First-principles data

DFT-LDA predicts that an Al1 In4 Ti5(101) slab (P4/mmm) (film thickness 8.7 Å) has a WF of 3.87 eV.
r2SCAN meta-GGA predicts that HfNb2N (P4/nmm) has a mean density of states in a window of roughly ±0.2 eV centred on E_F of 0.767 states/eV per atom.